Computed values

MACE-MPA-0 (machine-learned potential) predicts that Hf3ZrC3P (Pmmm) has a mean atomic volume of 14.0 Å³ per atom.
PET-OMat-S (machine-learned potential) gives monoclinic B4InSb5 (#8) a mean atomic volume of 21.1 Å³ per atom.
PET-OMAD-S (machine-learned potential) predicts that Cs2Pb2Cl3Br3 (Pmmm) has a mean atomic volume of 37.9 Å³ per atom.
Stillinger-Weber (force field) gives rhombohedral CdHgS2 (#160) a mean atomic volume of 25.0 Å³ per atom.